With r2SCAN ΔSCF on r2SCAN+rVV10 geometries, we obtain for an N atom (bonded to H, N and C) of intact adsorbed benzotriazole on dehydrated a-SiO<sub>2</sub> (strained, exposed Si sites, 1.4 free OH nm⁻²) (at a coverage of 0.69/nm²) (remark: not checked against measurements; one small patch, and a learned potential made the glass; the surface is metastable, as it has a lower form; less sure, as electrons probably drifted into a level that the hole pulls down) a core-level N 1s binding-energy shift (relative to N bonded to H, C and N in gaseous benzotriazole) of 1.80 eV and a final-state (screening) part of the N 1s shift (relative to N bonded to H, C and N in gaseous benzotriazole) of -0.73 eV.
With PBEsol ΔSCF on r2SCAN geometries, we obtain for the point defect Ge<sub>N</sub> in wurtzite AlN (charge -1, atom: N with 4 Al at 1.85 to 1.90 Å, 3.2 Å from the defect) (remark: such values missed their lab check) a N 1s core-electron binding energy shift (ΔCEBE) relative to the pristine lattice of -0.70 eV.
With PBEsol ΔSCF on r2SCAN+rVV10 geometries, we obtain for an N atom (bonded to 2 C and Hf; one of 2 alike) of intact adsorbed Hf(NMe2)4 on fluorinated (-111) surface of monoclinic HfO<sub>2</sub> with 18.3 F atoms per nm² (at a coverage of 0.76/nm²) (remark: not checked against measurements; the surface is metastable, as it has a lower form; a bond of the surface opens) a N 1s BE shift from N attached to 2 C and one Hf in TDMAHf vapor of 1.71 eV.
Calculations on the Va<sub>N</sub>–Mg<sub>Si</sub> complex in β-Si<sub>3</sub>N<sub>4</sub> (charge -1, on the N site with 3 Si at 1.73 Å, atom: N with 2 Si at 1.65 to 1.66 Å and 1 Mg at 1.94 Å, 1.9 Å from the defect) with r2SCAN ΔSCF (remark: such values missed their lab check) yield a ΔE<sub>B</sub>(N 1s) relative to the same site in the perfect lattice of -2.15 eV, a N 1s core-level binding energy shift relative to the average over N sites in the perfect crystal of -2.05 eV, an initial-state contribution to the N 1s core-level shift relative to the same site in the perfect crystal of -2.14 eV and a final-state term of the N 1s CLS (referenced to the equivalent site in the defect-free bulk) of -0.01 eV.